DFT results

Calculations on ErHCl in R3̄m, no. 166 with r²SCAN+rVV10 yield a bulk elastic modulus of 39 GPa.